Relaxed structures from a DFT study of Re on Al's site in GaAlAs2 (P-4m2)

They can include metastable forms and reference structures, such as a clean host or a free molecule. Learned potentials proposed many of the starting structures, and made any amorphous part.

A periodic cell (Al11As24Ga12Re, charge +4), relaxed in r2SCAN:
48
Lattice="-4.0142 -8.0284 -5.6691 4.0142 -8.0284 5.6691 -8.0284 4.0142 5.6691" pbc="T T T"
Al -6.092 -6.025 -2.766
Re -2.026 -6.001 -2.811
As -2.014 -7.933 -1.457
As -1.985 -4.039 -1.46
As -2.013 -12.038 -1.406
As -6.053 -8.049 -1.431
As -6.027 -3.988 -1.427
Ga -8.046 -4.121 -0.069
Ga -4.078 -4.037 0.036
Ga -4.124 -8.026 0.051
As -3.996 -10.041 1.397
As -0.01 -10.015 1.44
As -8.024 -6.036 1.429
As -4.003 -6.023 1.43
As -4.039 -2.008 1.392
As -0.03 -1.996 1.439
As 0.064 -14.037 1.503
As -0.004 -6.007 1.454
As -8.161 -2.028 1.481
Al -6 -10.027 2.804
Al -2.023 -10.015 2.83
Al -10.034 -6.067 2.786
Al -6.017 -6.03 2.823
Al -2.049 -2.035 2.84
Al -2.02 -6.029 2.854
Al -5.99 -2.028 2.885
As -6.021 -12.03 4.213
As -6.021 -8.04 4.225
As -6.006 -4.043 4.244
As -2.003 -4.025 4.245
As -6.001 0.005 4.227
As -2.008 -8.044 4.261
As 1.989 -8.018 4.279
Ga -7.999 -7.921 5.619
Ga -4.024 -7.925 5.605
Ga -8 3.938 5.604
Ga -0.017 -8.021 5.682
Ga -7.933 -3.989 5.716
Ga -3.991 -4.009 5.653
Ga -0.007 -4.009 5.661
Ga -7.939 -0.014 5.704
Ga -4.029 -0.039 5.684
As -3.983 -6.011 7.094
As 0.026 -6.011 7.064
As -4.005 -2.029 7.103
Al -5.997 -5.956 8.45
Al -1.971 -6.024 8.489
Al -5.991 -2.006 8.506

A periodic cell (Al11As24Ga12Re, charge +2, atomic moments summing to 1.7 μB), relaxed in r2SCAN with forces of up to 0.13 eV/Å left:
48
Lattice="-4.0142 -8.0284 -5.6691 4.0142 -8.0284 5.6691 -8.0284 4.0142 5.6691" pbc="T T T"
Al -6.046 -6.02 -2.782
Re -2.01 -6.014 -2.807
As -2.004 -12.042 -1.409
As -6.033 -8.039 -1.428
As -2.015 -8.012 -1.446
As -6.043 -3.992 -1.415
As -2.02 -4.018 -1.439
Ga -4.072 -8.02 0.031
Ga -8.064 -4.073 -0.025
Ga -4.071 -4.032 0.031
As -4.004 -10.038 1.408
As -0.012 -10.017 1.428
As -8.023 -6.038 1.413
As -4.01 -6.026 1.434
As -0.004 -6.018 1.442
As -4.035 -2.009 1.412
As -0.03 -2.015 1.418
As 0.048 -14.042 1.455
As -8.092 -2.007 1.45
Al -6.017 -10.027 2.813
Al -2.019 -10.02 2.839
Al -10.037 -6.061 2.779
Al -6.025 -6.018 2.83
Al -2.033 -2.021 2.842
Al -2.012 -6.02 2.854
Al -6.011 -2.02 2.879
As -6.025 -12.035 4.219
As -6.014 -8.029 4.227
As -6.01 -4.03 4.25
As -2.001 -4.015 4.245
As -6.01 0.005 4.236
As -2.005 -8.034 4.259
As 2.001 -8.021 4.27
Ga -7.999 -7.956 5.638
Ga -4.026 -7.967 5.64
Ga -8.006 3.96 5.637
Ga -0.007 -8.027 5.682
Ga -7.981 -3.99 5.684
Ga -3.996 -4.009 5.664
Ga -0.001 -4.01 5.666
Ga -7.981 -0.021 5.677
Ga -4.016 -0.023 5.67
As -3.988 -6.01 7.089
As 0.029 -6.016 7.078
As -4.012 -2.016 7.087
Al -6.004 -5.972 8.454
Al -1.978 -6.024 8.495
Al -6.005 -2.005 8.498

A periodic cell (Al11As24Ga12Re), relaxed in r2SCAN with forces of up to 0.13 eV/Å left:
48
Lattice="-4.0142 -8.0284 -5.6691 4.0142 -8.0284 5.6691 -8.0284 4.0142 5.6691" pbc="T T T"
Al -6.009 -6.016 -2.82
As -1.996 -8.005 -1.454
As -1.993 -12.043 -1.425
As -6.013 -8.027 -1.429
As -6.02 -4.001 -1.424
As -1.998 -4.041 -1.449
Ga -3.999 -12.038 -0.006
Ga -4.005 -8.027 0.002
Ga -12.019 -4.025 -0.013
Ga -8.034 -4.016 -0.009
Ga -4.011 -4.015 0.001
As 0.057 -14.053 1.45
As -4.003 -10.037 1.416
As 0.008 -10.038 1.415
As -8.021 -6.023 1.402
As -4.011 -6.019 1.42
As 0.011 -6.022 1.42
As -8.064 -2.005 1.449
As -4.011 -2.002 1.414
As 0 -2.01 1.404
Al -6.014 -10.031 2.823
Al -1.994 -10.032 2.829
Al -10.028 -6.033 2.804
Al -6.019 -6.011 2.824
Al -1.997 -6.015 2.826
Re -10.029 -2.003 2.842
Al -6.012 -2.009 2.842
Al -1.999 -2.001 2.829
As -6.014 -12.043 4.22
As -6.012 -8.02 4.222
As -1.991 -8.025 4.235
As 2.024 -8.03 4.246
As -6.007 -4.014 4.243
As -1.99 -4.008 4.234
As -6.008 0.004 4.231
Ga -4.007 -8.026 5.649
Ga -8.003 -8.021 5.657
Ga 0.014 -8.029 5.664
Ga -8.015 -4.015 5.662
Ga -3.996 -4.014 5.658
Ga -8.01 -0.007 5.658
Ga -4.008 -0.003 5.659
As -3.994 -6.023 7.07
As 0.026 -6.021 7.078
As -4.004 -2.009 7.077
Al -5.999 -6.012 8.476
Al -1.988 -6.023 8.488
Al -6.009 -2.008 8.494

A periodic cell (Al11As24Ga12Re, charge -2), relaxed in r2SCAN with forces of up to 0.18 eV/Å left:
48
Lattice="-4.0142 -8.0284 -5.6691 4.0142 -8.0284 5.6691 -8.0284 4.0142 5.6691" pbc="T T T"
Re -2.258 -6.026 -3.013
Al -2.018 -9.951 -2.832
Al -6.047 -6.017 -2.799
As -2.031 -11.998 -1.466
As -1.979 -7.872 -1.51
As -1.994 -4.171 -1.526
As -6.01 -8.026 -1.399
As -6.023 -4.015 -1.391
Ga -3.997 -12.043 0.018
Ga -8.032 -8.014 0.002
Ga -3.936 -8.019 -0.012
Ga -0.052 -8.024 -0.005
Ga -8.028 -3.958 0.049
Ga -3.939 -4.017 -0.029
Ga -0.063 -3.999 -0.021
As -0.206 -14.044 1.27
As -0.018 -10.058 1.41
As -4.007 -10.034 1.435
As -8.031 -6.013 1.427
As -4.014 -6.01 1.434
As 0.009 -6.011 1.419
As -3.993 -2.01 1.424
As 0.003 -1.98 1.411
As -8.13 -2.01 1.556
Al -1.999 -10.061 2.849
Al 1.981 -10.117 2.826
Al -6.021 -10.035 2.837
Al -6.017 -6.005 2.84
Al -1.993 -6.021 2.835
Al 1.99 -6.018 2.839
Al -6.025 -2.002 2.822
Al -1.99 -1.981 2.838
As -6.018 -12.049 4.24
As 1.994 -8.071 4.198
As -6.02 -8.02 4.235
As -2.002 -8.036 4.246
As -1.992 -4.006 4.249
As -6.029 -4.004 4.256
As -6.031 -0.003 4.254
Ga -8.045 -7.991 5.625
Ga -4.011 -8.098 5.702
Ga 0.018 -8.039 5.67
Ga -4.016 -4.022 5.666
As -4.037 -6.036 7.078
As -0.032 -6.035 7.102
As -4.018 -2.007 7.094
Al -2.041 -6.033 8.507
Ga -4.026 -4.047 11.297

A periodic cell (Al11As24Ga12Re, charge -2, atomic moments summing to 1.3 μB), relaxed in r2SCAN with forces of up to 0.14 eV/Å left:
48
Lattice="-4.0142 -8.0284 -5.6691 4.0142 -8.0284 5.6691 -8.0284 4.0142 5.6691" pbc="T T T"
Al -2.015 -9.963 -2.817
Al -5.996 -6.024 -2.849
As -2.031 -12.015 -1.45
As -6.002 -8.006 -1.395
As -1.995 -7.926 -1.423
As -2.002 -4.114 -1.427
As -5.985 -4.029 -1.426
Ga -0.019 -12.081 -0.018
Ga -4.016 -12.042 0.009
Ga -0.033 -8.052 0.022
Ga -8.034 -8.01 0
Ga -3.962 -8.024 0.035
Ga -8 -3.991 -0.017
Ga -3.97 -3.99 0.02
Ga -0.036 -3.988 0.015
As 0.002 -14.06 1.412
As -4.019 -10.058 1.449
As 0.005 -10.085 1.414
As -8.038 -6.004 1.422
As -4.026 -5.999 1.447
As 0.01 -6.015 1.42
As -8.047 -2.018 1.432
As 0 -1.971 1.429
As -4.011 -1.972 1.456
Al -1.987 -10.062 2.835
Al 2.002 -10.111 2.84
Al -6.028 -10.049 2.845
Al -6.032 -6.009 2.845
Al -1.995 -6.003 2.823
Al 1.991 -6.021 2.841
Re -10.053 -2.005 2.794
Al -6.045 -1.99 2.832
Al -1.996 -1.967 2.852
As -6.026 -12.061 4.238
As 2.01 -8.061 4.216
As -6.03 -8.028 4.231
As -1.984 -8.021 4.209
As -2.011 -3.999 4.248
As -6.041 -4.001 4.253
As -6.04 0.01 4.255
Ga -3.992 -8.078 5.643
Ga 0.013 -8.032 5.664
Ga 4.007 -8.015 5.658
Ga -4.032 -4.021 5.671
As -4.027 -6.048 7.066
As -0.009 -6.03 7.087
As -4.021 -2.005 7.092
Al -2.026 -6.031 8.491

A periodic cell (Al11As24Ga12Re, charge -4), relaxed in r2SCAN:
48
Lattice="-4.0142 -8.0284 -5.6691 4.0142 -8.0284 5.6691 -8.0284 4.0142 5.6691" pbc="T T T"
Re -2.455 -6.038 -2.902
Al -2.07 -9.886 -2.826
Al -4.902 -6.022 -2.323
As -2.108 -11.97 -1.527
As -2.058 -7.863 -1.408
As -2.057 -4.185 -1.44
As -5.978 -8.027 -1.317
As -5.962 -4.012 -1.336
Ga -0.095 -8.06 0.012
Ga -0.096 -3.956 -0.003
Ga -8.026 -3.923 0.009
Ga -3.951 -8.121 0.108
Ga -3.94 -3.885 0.083
As -0.231 -14.035 1.039
As -0.015 -10.135 1.365
As -8.079 -5.982 1.415
As -4.014 -5.991 1.413
As -0.011 -6.007 1.391
As -0.034 -1.911 1.396
As -4.007 -10.145 1.487
As -8.299 -2 1.524
As -4.05 -1.895 1.511
Al 1.964 -10.192 2.81
Al -6.046 -10.068 2.82
Al -6.028 -5.981 2.788
Al -2.009 -6.009 2.824
Al 1.955 -6.032 2.836
Al -6.164 -1.966 2.793
Al -1.965 -10.116 2.856
Al -2.008 -1.922 2.871
As 1.941 -8.124 4.145
As -6.002 -8.007 4.148
As -6.009 -12.101 4.17
As -1.985 -8.044 4.193
As -6.091 -3.987 4.227
As -2.013 -3.986 4.231
As -6.088 0.029 4.232
Ga -8.054 -8.009 5.482
Ga -4.003 -8.139 5.642
Ga -4.059 -4.036 5.629
Ga -4.05 0.031 5.648
Ga -0.006 -7.946 5.699
Ga -0.016 -4.124 5.721
As -4.057 -6.069 7.039
As -4.056 -2.013 7.073
As 0.15 -6.047 7.191
Al -1.974 -6.054 8.371
Ga -4.032 -4.037 11.185

A periodic cell (Al11As24Ga12Re, charge -4, atomic moments summing to 1.4 μB), relaxed in r2SCAN with forces of up to 0.14 eV/Å left:
48
Lattice="-4.0142 -8.0284 -5.6691 4.0142 -8.0284 5.6691 -8.0284 4.0142 5.6691" pbc="T T T"
Al -2.082 -9.948 -2.84
Re -2.311 -6.015 -2.822
Al -4.784 -6.001 -2.278
As -2.109 -12.016 -1.525
As -2.098 -7.974 -1.417
As -2.072 -4.056 -1.42
As -5.949 -4.012 -1.367
As -5.966 -8.007 -1.347
Ga -0.102 -8.076 -0.027
Ga -8.022 -3.945 -0.005
Ga -0.078 -3.946 -0.019
Ga -3.979 -8.141 0.118
Ga -3.966 -3.872 0.092
As -0.085 -14.071 1.106
As -0.028 -10.121 1.358
As -8.085 -5.991 1.411
As -4.033 -5.996 1.406
As -0.034 -6.012 1.351
As -0.056 -1.933 1.401
As -4.023 -10.147 1.5
As -8.236 -2.007 1.495
As -4.056 -1.894 1.517
Al -6.056 -10.066 2.84
Al -1.968 -10.103 2.849
Al 1.949 -10.13 2.804
Al -6.04 -6 2.788
Al -2.02 -6.011 2.804
Al 1.94 -6.03 2.794
Al -6.143 -1.97 2.807
Al -2.017 -1.929 2.877
As 1.908 -8.081 4.13
As -6.035 -12.097 4.19
As -6.026 -8.007 4.171
As -2.006 -8.037 4.186
As -6.089 -4.001 4.218
As -2.029 -3.996 4.229
As -6.077 0.032 4.228
Ga -8.086 -8.05 5.515
Ga -4.068 -4.03 5.633
Ga -4.032 0.036 5.636
Ga -4.016 -8.103 5.656
Ga -0.027 -7.95 5.686
Ga -0.025 -4.117 5.711
As -4.058 -6.046 7.05
As -4.051 -2.005 7.065
As 0.136 -6.046 7.169
Al -1.974 -6.038 8.383
Ga -4.08 -4.043 11.187

A periodic cell (Al11As24Ga12Re, charge -3, atomic moments summing to 0.8 μB), relaxed in r2SCAN:
48
Lattice="-4.0142 -8.0284 -5.6691 4.0142 -8.0284 5.6691 -8.0284 4.0142 5.6691" pbc="T T T"
Re -2.395 -6.021 -2.906
Al -2.073 -9.933 -2.846
Al -4.866 -6.014 -2.284
As -2.096 -11.992 -1.506
As -2.109 -7.907 -1.424
As -2.089 -4.132 -1.436
As -5.96 -4.006 -1.353
As -5.978 -8.022 -1.338
Ga -0.1 -8.047 -0.031
Ga -8.025 -3.958 -0.008
Ga -0.083 -3.985 -0.035
Ga -3.987 -8.135 0.117
Ga -3.966 -3.879 0.097
As -0.211 -14.055 1.075
As -0.034 -10.094 1.356
As -8.073 -5.99 1.413
As -4.019 -5.997 1.407
As -0.035 -6.018 1.388
As -0.047 -1.955 1.378
As -4.016 -10.15 1.49
As -8.226 -2.007 1.485
As -4.044 -1.893 1.512
Al -6.052 -10.066 2.825
Al 1.954 -10.141 2.801
Al -6.027 -5.99 2.79
Al -2.027 -6.012 2.831
Al 1.953 -6.032 2.819
Al -6.133 -1.968 2.803
Al -1.979 -10.098 2.855
Al -2.008 -1.936 2.87
As -6.012 -12.101 4.173
As 1.932 -8.101 4.162
As -6.005 -8.009 4.162
As -1.995 -8.043 4.21
As -6.081 -3.992 4.22
As -2.011 -3.99 4.234
As -6.073 0.033 4.221
Ga -8.052 -8.005 5.508
Ga -4.053 -4.027 5.63
Ga -4.044 0.032 5.643
Ga -4.007 -8.094 5.654
Ga -0.018 -7.933 5.716
Ga -0.021 -4.134 5.73
As -4.057 -6.048 7.051
As -4.055 -2.006 7.067
As 0.162 -6.043 7.21
Al -1.966 -6.047 8.368
Ga -4.034 -4.059 11.187

A periodic cell (Al11As24Ga12Re, charge -3, atomic moments summing to 1.9 μB), relaxed in r2SCAN with forces of up to 0.10 eV/Å left:
48
Lattice="-4.0142 -8.0284 -5.6691 4.0142 -8.0284 5.6691 -8.0284 4.0142 5.6691" pbc="T T T"
Al -5.974 -6.026 -2.881
Al -2.036 -9.968 -2.805
Re -2.017 -6.017 -2.85
As -2.053 -12.03 -1.465
As -5.985 -4.037 -1.45
As -6.015 -8.005 -1.407
As -2.007 -7.965 -1.433
As -2.002 -4.065 -1.44
Ga -0.042 -12.107 -0.014
Ga -0.053 -8.064 0.011
Ga -8.043 -8.001 -0.002
Ga -3.966 -8.045 0.016
Ga -7.996 -3.97 -0.008
Ga -3.966 -3.986 -0.005
Ga -0.052 -3.959 0.002
As 0.044 -14.075 1.411
As -4.038 -10.074 1.444
As -0.005 -10.098 1.409
As -8.059 -5.999 1.426
As -4.039 -6.006 1.422
As -0.004 -6.002 1.379
As -8.074 -2.01 1.44
As -4.027 -1.967 1.443
As -0.007 -1.96 1.438
Al -1.993 -10.067 2.819
Al 1.974 -10.099 2.847
Al -6.04 -6.019 2.833
Al -2 -6.005 2.795
Al 1.966 -6.017 2.819
Al -6.064 -1.984 2.816
Al -2.01 -1.965 2.839
Al -6.039 -10.055 2.851
As -6.04 -8.029 4.233
As -1.992 -8.019 4.181
As 1.972 -8.043 4.189
As -6.056 -4.002 4.237
As -2.031 -4.002 4.232
As -6.049 0.014 4.247
As -6.041 -12.061 4.25
Ga -0.005 -8.021 5.648
Ga -3.995 -8.086 5.653
Ga 3.965 -8.006 5.655
Ga -4.053 -4.033 5.665
Ga -0.017 -4.026 5.664
As -4.05 -6.046 7.074
As -0.021 -6.03 7.087
As -4.031 -2.007 7.083
Al -2.039 -6.019 8.492

A periodic cell (Al11As24Ga12Re, charge -1, atomic moments summing to 0.6 μB), relaxed in r2SCAN with forces of up to 0.11 eV/Å left:
48
Lattice="-4.0142 -8.0284 -5.6691 4.0142 -8.0284 5.6691 -8.0284 4.0142 5.6691" pbc="T T T"
Al -6.063 -6.011 -2.836
As -1.979 -7.945 -1.483
As -1.988 -4.102 -1.488
As -2.009 -12.027 -1.441
As -6.012 -8.018 -1.433
As -6.019 -4.007 -1.423
Ga -4.009 -12.036 -0.007
Ga -3.974 -8.022 -0.022
Ga -8.021 -4 0.013
Ga -3.974 -4.012 -0.027
As -0.057 -14.047 1.423
As -4.011 -10.034 1.416
As -0.005 -10.045 1.413
As -8.017 -6.027 1.412
As -4.013 -6.014 1.41
As 0.008 -6.018 1.404
As -3.979 -2.001 1.407
As 0.017 -1.997 1.404
As -8.013 -2.014 1.484
Re -10.075 -2.007 2.743
Al -6.016 -10.032 2.832
Al -2.003 -10.042 2.829
Al -10.024 -5.994 2.822
Al -6.01 -6.018 2.829
Al -1.996 -6.015 2.813
Al -5.975 -2.006 2.832
Al -1.98 -1.987 2.823
As -6.021 -12.04 4.239
As -6.018 -8.024 4.239
As -2 -8.024 4.226
As 2.008 -8.038 4.224
As -6.007 -4.013 4.24
As -1.994 -4.006 4.226
As -6.012 0.003 4.235
Ga -8.036 -4.02 5.648
Ga -8.039 0.008 5.643
Ga -4.001 -8.057 5.675
Ga -8.031 -8.025 5.659
Ga 0.008 -8.029 5.658
Ga -4.002 -4.018 5.658
Ga -4.005 0.001 5.657
As -4.021 -6.024 7.073
As -0.031 -6.02 7.075
As -4.008 -2.009 7.083
Al -6.025 -6.049 8.49
Al -2.026 -6.019 8.5
Al -6.026 -2.004 8.49
Ga -4.019 -4.015 11.328

A periodic cell (Al11As24Ga12Re, charge +1, atomic moments summing to 0.9 μB), relaxed in r2SCAN with forces of up to 0.13 eV/Å left:
48
Lattice="-4.0142 -8.0284 -5.6691 4.0142 -8.0284 5.6691 -8.0284 4.0142 5.6691" pbc="T T T"
Al -6.028 -6.019 -2.795
Re -2.004 -6.012 -2.806
As -1.994 -12.037 -1.409
As -6.031 -8.035 -1.427
As -2.012 -8.007 -1.436
As -6.044 -3.998 -1.422
As -2.021 -4.029 -1.43
Ga -4.008 -12.035 -0.003
Ga -4.049 -8.021 0.02
Ga -8.058 -4.048 -0.014
Ga -4.057 -4.025 0.014
As -4.011 -10.036 1.417
As -0.006 -10.02 1.426
As -8.031 -6.034 1.412
As -4.017 -6.02 1.432
As 0.004 -6.019 1.435
As -8.088 -2.013 1.436
As -4.041 -2.008 1.417
As -0.028 -2.016 1.419
As 0.059 -14.046 1.454
Al -6.021 -10.028 2.825
Al -2.013 -10.025 2.837
Al -10.04 -6.044 2.794
Al -6.028 -6.017 2.83
Al -2.007 -6.017 2.84
Al -2.032 -2.014 2.84
Al -6.027 -2.013 2.868
As -6.03 -12.041 4.225
As -6.016 -8.023 4.233
As -2.004 -8.028 4.248
As -6.013 -4.023 4.247
As -1.999 -4.014 4.244
As -6.016 0.006 4.238
As 2.006 -8.031 4.263
Ga -7.998 -7.986 5.661
Ga -4.017 -7.999 5.654
Ga -0.005 -8.03 5.677
Ga -8.003 -3.998 5.673
Ga -4.001 -4.011 5.663
Ga -8.002 -0.013 5.671
Ga -4.019 -0.015 5.668
Ga -8.014 3.983 5.656
As -3.992 -6.015 7.084
As 0.028 -6.017 7.079
As -4.011 -2.013 7.086
Al -6.005 -5.996 8.464
Al -1.984 -6.023 8.495
Al -6.009 -2.005 8.502

A periodic cell (Al11As24Ga12Re, charge +3, atomic moments summing to 0.9 μB), relaxed in r2SCAN with forces of up to 0.10 eV/Å left:
48
Lattice="-4.0142 -8.0284 -5.6691 4.0142 -8.0284 5.6691 -8.0284 4.0142 5.6691" pbc="T T T"
Al -6.069 -6.018 -2.777
Re -2.019 -6.008 -2.817
As -2.015 -7.991 -1.474
As -1.988 -4.021 -1.469
As -2.004 -12.043 -1.408
As -6.027 -8.044 -1.431
As -6.027 -3.982 -1.418
Ga -8.047 -4.09 -0.052
Ga -4.079 -8.018 0.038
Ga -4.064 -4.041 0.036
As -3.997 -10.037 1.398
As -0.009 -10.015 1.428
As -8.016 -6.035 1.415
As -4 -6.03 1.434
As 0.002 -6.014 1.447
As -4.018 -2.012 1.397
As -0.013 -2.005 1.417
As 0.041 -14.057 1.487
As -8.105 -2.006 1.487
Al -6.006 -10.025 2.801
Al -2.017 -10.015 2.827
Al -10.028 -6.061 2.78
Al -6.016 -6.023 2.825
Al -2.022 -2.024 2.83
Al -2.009 -6.02 2.852
Al -5.987 -2.029 2.871
As -6.013 -12.031 4.208
As -6.017 -8.036 4.219
As -6.013 -4.036 4.243
As -1.998 -4.018 4.243
As -5.998 0.004 4.22
As -2.001 -8.041 4.26
As 2.005 -8.018 4.269
Ga -4.028 -7.95 5.613
Ga -7.998 -7.94 5.624
Ga -3.995 -3.998 5.647
Ga -7.993 3.955 5.61
Ga -0.001 -8.026 5.679
Ga -7.964 -3.981 5.694
Ga -0.001 -4.01 5.662
Ga -7.953 -0.017 5.683
Ga -4.014 -0.025 5.669
As -3.991 -6.01 7.082
As 0.025 -6.017 7.07
As -4.008 -2.021 7.095
Al -6.001 -5.958 8.449
Al -1.979 -6.019 8.48
Al -6 -2.002 8.504

A periodic cell (Al11As24Ga12Re, charge -2), relaxed in r2SCAN with forces of up to 0.11 eV/Å left:
48
Lattice="-4.0142 -8.0284 -5.6691 4.0142 -8.0284 5.6691 -8.0284 4.0142 5.6691" pbc="T T T"
Ga -4.02 -8.015 -5.612
Al -1.986 -9.996 -2.804
Al -6.073 -6.028 -2.833
As -1.983 -7.883 -1.525
As -2.02 -4.168 -1.532
As -2.008 -12.032 -1.401
As -6.002 -8.016 -1.398
As -6.003 -4.028 -1.421
Ga -4.017 -12.039 0.033
Ga -8.011 -8.027 0.024
Ga -3.932 -8.023 -0.014
Ga -0.034 -8.031 -0.031
Ga -7.994 -4.024 0.027
Ga -3.948 -4.004 -0.026
Ga -0.059 -4.004 -0.038
Ga -0.007 -12.077 0.056
As -0.024 -10.041 1.43
As -4.009 -6.007 1.423
As 0.015 -6.015 1.413
As -7.862 -2.021 1.444
As -3.942 -1.988 1.434
As 0.032 -2.013 1.431
As -0.022 -14.065 1.527
As -4.028 -10.042 1.451
As -8.002 -6.033 1.454
Re -9.935 -2.01 2.659
Al -1.989 -6.007 2.815
Al -2.016 -10.057 2.851
Al 1.977 -10.082 2.856
Al -6.012 -10.046 2.883
Al -5.987 -6.023 2.861
Al 1.995 -6.024 2.854
Al -5.914 -1.991 2.868
Al -1.958 -1.975 2.853
As -1.988 -8.017 4.225
As -6.025 -12.056 4.291
As -6.013 -8.027 4.284
As 2.014 -8.047 4.261
As -5.999 -4.008 4.258
As -1.993 -4.005 4.252
As -6.013 0.007 4.276
Ga -3.972 -8.044 5.693
Ga 0.005 -8.027 5.685
Ga -4.004 -4.019 5.689
As -4.034 -6.021 7.108
As -0.056 -6.025 7.101
As -4.005 -2.013 7.123
Al -2.039 -6.023 8.536

A periodic cell (Al23As48Ga24Re, charge +1, atomic moments summing to 0.8 μB), relaxed in r2SCAN:
96
Lattice="8.0284 0 -11.3381 4.0142 12.0426 -5.6691 8.0284 4.0142 11.3381" pbc="T T T"
As 10.027 8.026 -12.757
As 10.025 12.035 -12.761
As 14.049 12.093 -12.773
Ga 12.032 8.039 -11.345
Ga 12.01 12.061 -11.327
As 8.089 2.007 -9.89
As 8.022 6.025 -9.919
As 12.056 6.033 -9.916
As 8.025 10.038 -9.916
As 12.048 10.041 -9.919
As 16.064 14.052 -9.896
Al 6.021 2.005 -8.47
Re 10.046 2.001 -8.5
Al 10.037 6.022 -8.54
Al 10.03 10.026 -8.509
Al 14.05 10.034 -8.502
Al 14.052 14.047 -8.49
As 6.011 4.022 -7.093
As 10.036 3.952 -7.106
As 6.017 8.028 -7.09
As 10.039 8.005 -7.088
As 14.05 8.029 -7.091
As 6.016 12.04 -7.102
As 10.036 12.041 -7.092
As 14.045 12.038 -7.089
Ga 7.991 4.002 -5.655
Ga 12.073 3.998 -5.656
Ga 8.023 8.024 -5.676
Ga 12.049 8.023 -5.669
Ga 8.017 12.015 -5.688
Ga 12.042 12.039 -5.669
Ga 16.049 12.039 -5.668
As 4.011 2.011 -4.255
As 8.04 6.019 -4.251
As 8.027 2.012 -4.23
As 4.011 6.024 -4.247
As 12.038 6.018 -4.249
As 4 10.031 -4.246
As 8.036 10.032 -4.246
As 12.046 10.032 -4.248
As 16.055 10.035 -4.25
As 12.018 14.051 -4.25
As 16.044 14.05 -4.249
Al 6.017 10.026 -2.866
Al 6.006 2.008 -2.834
Al 6.018 6.03 -2.843
Al 10.04 6.013 -2.828
Al 14.053 6.013 -2.84
Al 10.044 10.022 -2.835
Al 14.055 10.03 -2.834
Al 18.059 10.041 -2.842
Al 10.038 14.048 -2.801
Al 14.036 14.042 -2.835
Al 18.048 14.041 -2.836
As 2.004 4.015 -1.433
As 6.021 4.018 -1.42
As 10.036 4.013 -1.413
As 14.049 4.017 -1.416
As 6.021 8.042 -1.415
As 10.039 8.022 -1.418
As 14.047 8.017 -1.42
As 10.042 12.032 -1.424
As 14.045 12.037 -1.422
Ga 4.003 4.05 -0.018
Ga 8.028 4.016 0.003
Ga 12.044 4.013 0.004
Ga 8.033 8.027 -0.001
Ga 12.046 8.029 0.002
Ga 16.066 8.051 -0.016
Ga 12.048 12.041 0.003
Ga 16.049 12.05 -0.003
Ga 8.061 12.056 0.014
As 3.961 2.012 1.433
As 8.042 6.025 1.422
As 12.068 6.024 1.42
As 8.023 10.04 1.417
As 12.039 10.037 1.419
As 12.043 14.056 1.416
Al 6.037 6.027 2.834
Al 10.052 6.02 2.837
Al 10.035 10.039 2.832
Al 14.042 10.04 2.83
Al 10.053 14.044 2.844
Al 14.046 14.041 2.828
As 6.029 4.021 4.247
As 10.035 4.01 4.241
As 10.031 8.031 4.243
As 10.029 12.04 4.253
Ga 8.038 4.02 5.668
Ga 12.029 4.011 5.669
Ga 8.027 8.03 5.666
Ga 12.029 8.034 5.667
Ga 12.037 12.034 5.664
Ga 12.049 16.029 5.657
As 8.027 6.026 7.089
Al 10.034 6.019 8.493

A periodic cell (Al23As48Ga24Re, charge +2, atomic moments summing to 1.7 μB), relaxed in r2SCAN:
96
Lattice="8.0284 0 -11.3381 4.0142 12.0426 -5.6691 8.0284 4.0142 11.3381" pbc="T T T"
As 10.031 8.03 -12.768
As 10.023 12.032 -12.759
As 14.051 12.094 -12.779
Ga 12.036 8.04 -11.361
Ga 11.983 12.059 -11.305
As 8.079 2.009 -9.902
As 8.017 6.036 -9.921
As 12.061 6.04 -9.917
As 8.029 10.033 -9.917
As 12.05 10.034 -9.921
As 16.062 14.052 -9.897
Al 10.037 6.044 -8.554
Al 6.005 2.007 -8.46
Re 10.034 2.011 -8.508
Al 10.029 10.032 -8.509
Al 14.05 10.045 -8.498
Al 14.056 14.052 -8.481
As 6.008 4.025 -7.09
As 10.036 3.969 -7.108
As 6.015 8.029 -7.097
As 10.043 8.014 -7.092
As 14.055 8.034 -7.098
As 6.023 12.044 -7.109
As 10.04 12.045 -7.081
As 14.046 12.045 -7.084
Ga 8.022 8.016 -5.694
Ga 12.056 8.027 -5.678
Ga 8.014 11.979 -5.698
Ga 12.049 12.03 -5.657
Ga 16.053 12.04 -5.668
Ga 7.965 4.001 -5.634
Ga 12.106 4 -5.64
As 4.009 2.009 -4.258
As 12.036 6.023 -4.254
As 16.056 10.036 -4.25
As 12.025 14.047 -4.258
As 8.03 2.008 -4.223
As 4.017 6.021 -4.249
As 8.037 6.024 -4.249
As 4.001 10.016 -4.246
As 8.043 10.012 -4.249
As 12.051 10.02 -4.243
As 16.038 14.043 -4.246
Al 6.022 10.014 -2.88
Al 5.998 2.007 -2.831
Al 6.014 6.022 -2.838
Al 10.04 6.011 -2.828
Al 14.06 6.012 -2.848
Al 10.05 10.023 -2.834
Al 14.06 10.032 -2.832
Al 18.062 10.048 -2.85
Al 10.063 14.049 -2.791
Al 18.044 14.044 -2.84
Al 14.034 14.051 -2.831
As 2.011 4.016 -1.441
As 6.028 4.009 -1.41
As 10.04 4.015 -1.41
As 14.047 4.026 -1.411
As 6.029 8.042 -1.423
As 10.046 8.021 -1.426
As 14.043 8.012 -1.422
As 10.049 12.031 -1.423
As 14.047 12.041 -1.429
Ga 8.036 4.023 0.011
Ga 12.043 4.007 0.014
Ga 4.001 4.075 -0.028
Ga 8.042 8.024 -0.009
Ga 12.043 8.032 0.006
Ga 16.07 8.091 -0.04
Ga 12.059 12.041 0.008
Ga 8.089 12.054 0.032
Ga 16.052 12.057 -0.016
As 3.97 2.005 1.441
As 8.047 6.029 1.423
As 12.066 6.022 1.417
As 8.015 10.028 1.412
As 12.04 10.037 1.421
As 12.043 14.048 1.42
Al 6.043 6.034 2.833
Al 10.054 6.027 2.839
Al 10.033 10.045 2.827
Al 14.04 10.041 2.831
Al 10.057 14.049 2.849
Al 14.049 14.039 2.823
As 6.039 4.027 4.244
As 10.035 4.017 4.243
As 10.027 8.037 4.237
As 10.029 12.042 4.246
Ga 12.059 15.991 5.639
Ga 8.047 4.014 5.678
Ga 12.025 4.01 5.674
Ga 8.027 8.037 5.664
Ga 12.02 8.035 5.668
Ga 12.035 12.026 5.654
As 8.029 6.026 7.077
Al 10.032 6.023 8.483
